Computed values

DFT (PBEsol) predicts that the (100) surface of CePdAl3 in I4mm (6.4 Å film) has a density of states within about 0.2 eV of the Fermi energy of 2.461 states/eV per atom.

MS-B86bl gives As1 Pd1 Rh1 in P4/nmm a density of states within about 0.2 eV of the Fermi energy of 0.153 states/eV per atom.

DFT (LDA) predicts that U2Ir2Sn in P4/mbm has a density of states within about 0.2 eV of the Fermi energy of 2.192 states/eV per atom, a spin polarization near E_F of 61.00 % and a largest atomic spin magnetic moment of 0.786 μB.

AM05 predicts that CuAu2Te4 in C2/m has a density of states within about 0.2 eV of the Fermi energy of 0.474 states/eV per atom.

DFT (r2SCAN) predicts that a slab cut parallel to the (100) plane of Ba1 Ni2 Si1 (slab thickness of about 10 Å) has a density of states within about 0.2 eV of the Fermi energy of 0.579 states/eV per atom.

r²SCAN+SOC gives the (110) surface plane of Cu1 Mg1 Rh1 Sn1 in F-43m (6.7 Å thick) (remark: doubtful) a density of states within about 0.2 eV of the Fermi energy of 0.481 states/eV per atom.

DFT (r2SCAN) predicts that the (110) surface plane of Al4 Au1 Sc5 in P4/mmm (9.5 Å thick) has a density of states within about 0.2 eV of the Fermi energy of 0.693 states/eV per atom.

r²SCAN+SOC predicts that In2 N1 Zr6 in Fm-3m has a density of states within about 0.2 eV of the Fermi energy of 1.166 states/eV per atom.

PBEsol+SOC gives a slab cut parallel to the (111) plane of Mn3 Sb1 (roughly 9 Å in thickness, outermost Mn sites occupied by Fe) a density of states within about 0.2 eV of the Fermi energy of 0.729 states/eV per atom, a largest atomic spin magnetic moment of 2.300 μB and a maximum absolute site-resolved orbital moment m_orb of 0.068 μB.

hybrid DFT (HSE06) gives the (001) surface plane of Pd5 Se4 in P2_1/c (10.8 Å thick) a density of states within about 0.2 eV of the Fermi energy of 0.284 states/eV per atom.

BLYP gives the (110) surface plane of Pt3 V2 Zn1 in P4/mmm (5.8 Å thick) a density of states within about 0.2 eV of the Fermi energy of 0.879 states/eV per atom.

hybrid DFT (HSE06) gives a slab cut parallel to the (110) plane of Au1 Mg1 Sb1 (film thickness ~11 Å, plane indexed on the ordered lattice, Zn replacing the outermost Mg atoms) a density of states within about 0.2 eV of the Fermi energy of 0.152 states/eV per atom.

DFT (PBEsol) gives the (110) surface plane of Mo2 Ta3 W1 in P4/mmm (9.0 Å thick) a density of states within about 0.2 eV of the Fermi energy of 0.860 states/eV per atom.

DFT (PBEsol) predicts that a slab cut parallel to the (101) plane of Al4 Ba1 Pt4 (film thickness ~8 Å, plane indexed on the ordered lattice, Ga replacing the outermost Al atoms) has a density of states within about 0.2 eV of the Fermi energy of 0.417 states/eV per atom.

hybrid DFT (HSE06) predicts that the (110) surface plane of Au1 Ga3 Rh1 in C2/m (8.7 Å thick) has a density of states within about 0.2 eV of the Fermi energy of 0.264 states/eV per atom.

WC gives the (0001) surface plane of Au2 In2 Ni3 in R-3m (13.3 Å thick) a density of states within about 0.2 eV of the Fermi energy of 0.542 states/eV per atom.